First-principles data

W2CrNb2 (C2/m, no. 12) by HSE06 (remark: doubtful: it includes the strain energy of another functional's geometry) => ΔH_mix relative to Cr3W2 (C2/m) and Nb3W2 (C2/m) 11.31 meV atom⁻¹